First-principles data

According to r2SCAN, Cd on Al's site in NbAl3 [I4/mmm] (the lowest of the inequivalent sites) has a Bader charge on Cd of -0.93 e, a Cd site moment, m(Cd) of 0 Bohr magnetons, a trace of the relaxation volume tensor of 5.6 Å3, a shortest Cd-Al interatomic distance of 2.73 Å and a shortest Cd-Nb interatomic distance of 2.94 Å.
According to r²SCAN+rVV10, Cd single atom + V_S(top) in free-standing GaS monolayer (where it lands from below) has a Bader charge on the Cd atom of 0.04 e, a Cd magnetic moment (Hirshfeld) of 0.00 Bohr magnetons, a M_tot of 0.0 Bohr magnetons and a nearest-neighbor Cd–S distance of 3.75 Å.
At the r2SCAN level, Cd diffusing interstitially in orthorhombic IrSi [Pnma, orthorhombic] (axes b < a < c) shows a QTAIM charge of Cd in the ground-state configuration of 0.42 e, a magnetic moment of Cd in the lowest-energy state of 0 Bohr magnetons, a ground-state relaxation volume of 26.0 Å3, a shortest Cd-Si distance in the lowest-energy state of 2.52 Å and a shortest Cd-Ir distance in the lowest-energy state of 2.62 Å.
According to r2SCAN, Cd on N's site in V2N [P-31m] (the lowest of the inequivalent sites) has a Bader charge on Cd of -0.92 e, a Cd site moment, m(Cd) of 0 Bohr magnetons, a trace of the relaxation volume tensor of 16.8 Å3 and a shortest Cd-V interatomic distance of 2.32 Å.
According to r2SCAN, Cd at the Al position (Cd_Al) in cubic PtAl2 [Fm-3m, cubic] has a Bader charge on Cd of 0.30 e, a Cd site moment, m(Cd) of 0 Bohr magnetons, a trace of the relaxation volume tensor of 6.5 Å3, a shortest Cd-Pt interatomic distance of 2.69 Å and a shortest Cd-Al interatomic distance of 2.97 Å.